DFT results

CSb2Ti6 (111) in Fm-3m, 19.1 Å thick by DFT-LDA (remark: doubtful: it includes the strain energy of another functional's geometry) => γ_surf 1.69 J m⁻²
SrY2Te4 in Cmcm by PET-OMat-S (machine-learned potential) => formation energy -1.51 eV/atom
NbTa6, (100)-cut slab, ~10 Å thick ({210} of the parent cubic lattice), outermost Ta replaced by Zr by GGA-PBEsol => work function 3.65 eV
MgPtZr2 (110) in P4mm, 11.7 Å thick by GGA-PBEsol => theoretical energy gap 0.00 eV
gamma-InSe in R3m, Al substituting for Se (site 2 of 2), 1 in 14 by r2SCAN+D3(BJ) (remark: doubtful) => substitution energy E_sub 3.67 eV
FeNiPt2 in P4mm, Mn atom occupying a Fe lattice site, substituted fraction x = 1/8 by GGA-PBEsol (remark: doubtful) => total magnetization of the cell 31.09 μ_B
stannite CdCu2GeTe4, In atom occupying a Cd lattice site, substituted fraction x = 1/5 by PET-OMat-S (machine-learned potential) => substitution energy E_sub 0.34 eV
Fe8N, (101)-cut slab, around 8 angstroms thick, outermost iron swapped out for manganese by optPBE-vdW => DOS near EF (about ±0.2 eV) 0.929 states/eV per atom, DOS spin polarization near EF -13.09 %, highest spin magnetic moment among all atomic sites 2.982 μ_B
SrMnNiGe2 in I-4m2, (100) surface, 4.1 Å film by HSE12s => theoretical energy gap 0.00 eV
As2BRb3 in C2/c, Ga atom occupying a B lattice site, 12.5% Ga-doped by DD-RSH-CAM+SOC (remark: doubtful: differences from other cells or methods may come from unequal k-meshes, smearings or other settings) => theoretical largest spacing between adjacent energy levels near the Fermi level 2.543 eV, theoretical electronic gap between occupied and empty levels 2.543 eV
Ba4Ca3SrTe8 in R-3m by vdW-DF (remark: doubtful: it includes the strain energy of another functional's geometry) => mixing energy relative to BaSrTe2 and BaCaTe2 in the R-3m structure 3.669 meV per atom
Fe3Pt2Ni in C2/m by PET-OMat-S (machine-learned potential) (remark: without LO-TO splitting) => highest optical phonon frequency at Γ 263 1/cm